DFT results

Calculations on the reaction O-AlEt2* + N2O → O-AlEt(OEt)* + N2 (oxidant's insertion; following O-H* + AlEt3 → O-AlEt2* + C2H6; the grafted Al is bonded to one O and one OH of the surface) on (101) face of α-cristobalite (SiO2) bearing 4.9 single silanols (≡Si–OH) per square nanometre (1.63 nm² supercell) with r2SCAN+rVV10 yield an E_HOMO − E_vac of the slab before the reaction step of -5.91 eV, a slab LUMO energy relative to vacuum before the reaction step of -1.64 eV, a transition-state shift in the cell's outward dipole with respect to the surface before the reaction step of 0.14 e Å and a TS partial charge on the reacting Al atom (Hirshfeld partitioning) of 0.42 e.